TASK predicts that a near-interface O vacancy with added NH, for a-SiO₂ on a-InGaZnO₄ (2.2 Å into the amorphous InGaZnO4 from interface 1) (remark: one site in one model; a metastable level in HSE06; the glass itself may hold the carrier; the passivant doesn't stay bonded at the defect; the defect moves or rebonds away from this site; includes a wider rearrangement of the stack; the same calculation in HSE06 missed its lab check) has a +3/+2 trap level above the valence band edge of amorphous InGaZnO₄ of 0.87 eV.